DFT results

We ran optB88-vdW//r2SCAN+rVV10 on the reaction SiMe2Cl2 → SiC2H6* + Cl* + Cl* (in which further bonds part too; SiMe2Cl2 = dichlorodimethylsilane) on clean ruthenium (0001) surface (1.01 nm² cell) (remark: not checked against measurements; other bonds change too) and found that its reaction energy (from the separated reactants to the adsorbed products, with the surface annealed) is -2.76 eV.